{"formula": "C9H13ClN2O6", "sg": "P21", "xc": "r2SCAN+rVV10", "effective hole mass parallel to b [m_e]": 2.3}
{"formula": "Sc5Zr2", "sg": "C2/c", "xc": "r²SCAN", "average Bader volume of Sc [Å3]": 17.2, "average Bader volume of Zr [Å3]": 42.2}
{"formula": "copper niobium vanadium telluride Cu6NbVTe8", "sg": "P-42m", "xc": "r2SCAN+rVV10", "band gap pressure coefficient [meV/GPa]": -7.0, "calculated ∂E_g/∂(ln V) [eV]": 0.27, "bulk modulus B [GPa]": 37.8}
{"formula": "SrIr4P3", "sg": "P4/mmm", "xc": "r²SCAN", "average Bader volume of Sr [Å3]": 18.1, "average Bader volume of Ir [Å3]": 17.7, "average Bader volume of P [Å3]": 15.4}
{"formula": "MnPt4", "sg": "I4/m", "xc": "r²SCAN", "remark": "metallic, and in good metals electrons carry most of the heat", "ratio of bulk modulus to shear modulus": 3.09, "longitudinal wave velocity [km/s]": 4.21, "S-wave velocity V_S [km/s]": 2.00, "Debye sound velocity v_D [km/s]": 2.25, "characteristic Debye temperature Θ [K]": 271, "minimal lattice thermal conductivity (k_min) [W m-1 K-1]": 0.75}
{"formula": "Sc-Co-Ir compound Sc5CoIr4", "sg": "P4/mmm", "xc": "r²SCAN", "L* value": 76, "CIE 1976 a* coordinate": 6, "CIELAB b*": 15, "C* value in CIELAB color space": 16}
{"formula": "Pd-Cu-Au compound PdCuAu", "sg": "Cmcm", "xc": "r²SCAN", "Cu quadrupolar coupling constant C_Q (absolute value) [MHz]": 7.58, "frequency of the uppermost Cu NQR line [MHz]": 4.05}
{"formula": "Mg2CdTe3", "sg": "Cc", "xc": "HSE06", "calculated minimum direct band gap [eV]": 2.71, "calculated band-gap energy (incl. SOC) [eV]": 2.42, "calculated direct gap E_g,dir with spin-orbit coupling included [eV]": 2.42}
{"formula": "TaSeAt", "sg": "F-43m", "xc": "r2SCAN+rVV10", "formation enthalpy [eV per atom]": -0.62}
{"formula": "indium phosphide InP", "xc": "r2SCAN+rVV10", "band gap pressure coefficient [meV/GPa]": 81.2, "calculated ∂E_g/∂(ln V) [eV]": -5.75, "calculated change in the smallest direct energy gap per unit volumetric strain [eV]": -5.75, "bulk modulus B [GPa]": 70.8, "lab value": "pressure slope of the gap = 91 meV/GPa, bulk modulus = 72.5 GPa"}
{"formula": "strontium indium niobium oxide SrInNbO5", "sg": "C2/c", "xc": "r²SCAN", "effective hole mass along a direction tilted 15° from the normal to the a–b plane [m_e]": 1.7, "m_h at 15° to [100] [m_e]": 4.1, "effective hole mass parallel to b [m_e]": 7.0}
{"formula": "cesium scandium vanadium fluoride Cs2ScV3F12", "sg": "R-3m", "xc": "r2SCAN+U", "current spin polarisation P [%]": 100}
{"formula": "Pr-Ni-In compound PrNiIn", "sg": "P-62m", "xc": "r²SCAN", "d_NN(Ni–In) [Å]": 2.71, "d_NN(Pr–Ni) [Å]": 3.02}
{"formula": "Y-Ag-Al compound Y2Ag3Al5", "sg": "Ibam", "xc": "r²SCAN", "imaginary part of the interband dielectric function at 3 eV": 15, "imaginary part of the interband dielectric function at 5 eV": 6.3}
{"formula": "V2IrPd", "sg": "P4/mmm", "xc": "r²SCAN", "imaginary part of the interband dielectric function at 0.5 eV": 54, "imaginary part of the interband dielectric function at 0.75 eV": 58, "imaginary part of the interband dielectric function at 1 eV": 48, "imaginary part of the interband dielectric function at 1.25 eV": 40, "imaginary part of the interband dielectric function at 1.5 eV": 43, "imaginary part of the interband dielectric function at 2 eV": 35}
{"formula": "hafnium cobalt boride HfCo5B2", "sg": "Immm", "xc": "r²SCAN", "average volume per atom [A^3/atom]": 10.5}
{"formula": "TlSbBr6", "sg": "C2/c", "xc": "r2SCAN+rVV10", "Tl 6s orbital occupancy per atom": 2.0, "band center ε_6s − E_VBM of occupied Tl states [eV]": -2.95, "Tl 6p orbital occupancy per atom": 0.8, "Sb 5s orbital occupancy per atom": 1.4, "band center ε_5s − E_VBM of occupied Sb states [eV]": -9.83, "Sb 5p orbital occupancy per atom": 2.4}
{"formula": "Ta-Nb-Rh compound Ta5Nb4Rh", "sg": "P4/mmm", "xc": "r²SCAN", "unscreened free-carrier plasma energy ħω_p [eV]": 6.01, "minimum unscreened plasma energy over polarizations [eV]": 4.15, "ħω of the lowest plasmon [eV]": 21.65, "LSPR quality factor −ε′/ε″ (λ = 633 nm)": 0.59, "absorptance averaged over the solar spectrum in the opaque limit [%]": 32, "luminous transmittance of a 10 nm thick film [%]": 27}
{"formula": "potassium thallium beryllium chloride KTlBeCl4", "sg": "P21/m", "xc": "r2SCAN shifted to the HSE06 gap + spin-orbit coupling", "refractive index (589 nm, nearly ⊥ bc plane)": 1.82, "n (E ∥ b, λ = 589 nm)": 1.84, "n (λ = 589 nm, E at 7° to c)": 1.85}
{"formula": "Y-Ru-Pd compound Y4Ru3Pd", "sg": "P4/mmm", "xc": "r²SCAN", "Drude plasma frequency [eV]": 5.08, "r.m.s. Fermi speed [×10⁵ m/s]": 6.39, "product of electrical resistivity ρ and carrier mean free path λ [×10⁻¹⁶ Ω m²]": 12.9, "minimum plasma frequency [eV]": 4.75, "highest plasma frequency ω_p in any direction [eV]": 5.67, "figure of merit ρλ along the optimal transport axis [×10⁻¹⁶ Ω m²]": 11.2}
{"formula": "thulium indium tin bromide TmInSnBr6", "sg": "P312", "xc": "r2SCAN+rVV10 shifted to the HSE06 gap", "static refractive index n(0)": 2.09, "high-frequency dielectric constant": 4.38, "n at 589 nm": 2.21, "long-wavelength Δn": 0.051, "birefringence at 589 nm": 0.058, "Abbe number V_d": 13}
{"formula": "holmium osmium silicide HoOs2Si2", "sg": "I4/mmm", "xc": "r²SCAN", "Ho 5d orbital occupancy per atom": 2.1, "occupied Ho 5d band centre relative to E_F [eV]": -2.95, "Os 5d orbital occupancy per atom": 7.3, "occupied Os 5d band centre relative to E_F [eV]": -2.71, "Si 3p orbital occupancy per atom": 2.8, "occupied Si 3p band centre relative to E_F [eV]": -4.04}
{"formula": "tin arsenide SnAs2", "sg": "Pa-3", "xc": "r2SCAN+rVV10", "L* value": 77, "CIE 1976 a* coordinate": 2, "CIELAB b*": 0.00, "C* value in CIELAB color space": 3}
{"formula": "TiCu3Te2S2", "sg": "Cmm2", "xc": "r²SCAN", "Te 5p orbital occupancy per atom": 4.4, "occupied Te 5p band centre relative to E_F [eV]": -2.56, "S 3p orbital occupancy per atom": 4.8, "occupied S 3p band centre relative to E_F [eV]": -3.46}